Simulation summary

Mo2KO6F (space group C2/c) by r2SCAN -> distance to the next valence band 0.00 eV
PdNi2Rb2S4 (space group Fmmm) by r2SCAN -> distance to the next valence band 0.03 eV
Pb2Fr2Ge2O7 (space group P-3m1) by r2SCAN -> distance to the next valence band 0.00 eV
NbRb5S4F2 (space group Amm2) by r2SCAN+rVV10 -> distance to the next valence band 0.05 eV
ScAgSrTe3 (space group P21/m) by r2SCAN+rVV10 -> distance to the next valence band 0.09 eV
C20H40Ag2N2O6S8 (space group P-1) by r2SCAN+rVV10 -> distance to the next valence band 0.06 eV
C12H13NO4S (space group P-1) by r2SCAN+rVV10 -> distance to the next valence band 0.01 eV
K2PtN4O8Br2 (space group P21/c) by r2SCAN -> distance to the next valence band 0.00 eV
ScBi2YO6 (space group R3) by r2SCAN -> distance to the next valence band 0.01 eV
C18H16BrN (space group P-1) by r2SCAN+rVV10 -> distance to the next valence band 0.08 eV
PaPmBa2S6 (space group P21/c) by r2SCAN+rVV10 -> distance to the next valence band 0.00 eV
Ba2P2O7 (space group Amm2) by r2SCAN -> distance to the next valence band 0.06 eV
C8H11N5O4 (space group P-1) by r2SCAN+rVV10 -> distance to the next valence band 0.00 eV
RbNTeO3F4 (space group P-1) by r2SCAN -> distance to the next valence band 0.00 eV
CoAsO4 (space group Imma) by r2SCAN+U -> distance to the next valence band 0.00 eV
Ho2SmTl3S6 (space group C2/m) by r2SCAN+rVV10 -> distance to the next valence band 1.04 eV